DFT results

## Al4N2PAs (I-42m)
HSE results
formation energy from the elements: -0.7 eV/atom

## MgHg3S2Te2 (Amm2)
PBEsol+D3(BJ) results
formation energy from the elements: -0.3 eV/atom

## Zr3NbPd8 (C2/m)
r²SCAN results
formation energy from the elements: -0.7 eV/atom

## KLaSe2 (P63/mmc)
DFT-LDA results
formation energy from the elements: -1.8 eV/atom

## Zn2TeSe (Cm)
r²SCAN results
formation energy from the elements: -0.5 eV/atom

## Ru2GaP (P4/mmm)
r²SCAN results
formation energy from the elements: -0.4 eV/atom

## magnesium orthostannate (Pbam)
MACE-MPA-0 (machine-learned potential) results
formation energy from the elements: -2.4 eV/atom

## Al4N3P (Pmm2)
DFT-LDA results
formation energy from the elements: -1.3 eV/atom

## Mn4S3Se (Cm)
HSE results
remark: not the ground state
formation energy from the elements: -1.1 eV/atom

## La2AuO2 (I4/mmm)
MACE-MPA-0 (machine-learned potential) results
formation energy from the elements: -2.7 eV/atom

## Lu2AlSn3O6 (C2/m)
MACE-MPA-0 (machine-learned potential) results
formation energy from the elements: -2.5 eV/atom

## BaSrPdAg (Amm2)
r²SCAN results
formation energy from the elements: -0.4 eV/atom

## Cs2KMoBr3F3 (Fmm2)
BEEF-vdW results
formation energy from the elements: -2.1 eV/atom

## WPt2Cu (P4/mmm)
DFT-LDA results
formation energy from the elements: -0.3 eV/atom

## CdSiN2 (I-42d)
MACE-MPA-0+D3(BJ) (machine-learned potential) results
formation energy from the elements: -0.7 eV/atom

## PtAlSn (F-43m)
RPA@r²SCAN results
formation energy from the elements: -0.7 eV/atom

## Hf3Se4Te2 (C2/m)
optPBE-vdW results
formation energy from the elements: -1.2 eV/atom

## diindium selenide (P-3m1)
BEEF-vdW results
formation energy from the elements: -0.3 eV/atom

## Ga7AlN8 (R3m)
DFT-LDA results
remark: doubtful: it includes the strain energy of another functional's geometry
formation energy from the elements: -1.1 eV/atom

## Au2CrInO4 (C2/m)
GGA-PBEsol results
remark: not the ground state
formation energy from the elements: -1.1 eV/atom

## Si3CO8 (P1)
HSE results
remark: doubtful: it includes the strain energy of another functional's geometry
formation energy from the elements: -2.3 eV/atom

## ScInN2 (R3m)
PET-MAD-S 1.6+D3(BJ) (machine-learned potential) results
formation energy from the elements: -1.0 eV/atom

## LaTi2Ga2 (I4/mmm)
r²SCAN results
formation energy from the elements: -0.5 eV/atom

## Ba4Pt (Pm-3m)
r²SCAN results
formation energy from the elements: -0.4 eV/atom